compound	symmetry	case	theory	remark	result
PbMg4SSe4	R3m	-	MACE-MPA-0 (machine-learned potential)	-	average volume per atom 22.0 A^3/atom
palladium silicide Pd₃Si₄	R3̄m, #166	+2.4% biaxial strain in the (0001) plane	PET-MAD-S 1.6 (machine-learned potential)	-	strain energy E_s 10.44 meV/atom; average in-plane normal stress (+ tensile, − compressive) 4.311 GPa
vanadium nickel silicide VNiSi	P6₃/mmc, #194	-	AM05	-	formation energy per atom -0.59 eV/atom
Ti-Nb-Mo compound Ti₂NbMo₃	R3̄m, #166	-	HSE06	-	formation energy per atom 0.03 eV/atom
Pd6SbTe2	I4mm	at 7.5 GPa	HSE06	-	average volume per atom 17.9 A^3/atom
lanthanum iron indium sulfide La₃FeInS₇	P6₃, #173	-	SCAN+rVV10	not the ground state	maximum local spin moment 3.418 μ_B
TiNbS	P4/nmm	-	LDA	-	average DOS within approximately ±0.2 eV of the Fermi level 0.614 states/eV per atom
Sr2InBi5	Cmmm	-	HSE06	-	average volume per atom 31.3 A^3/atom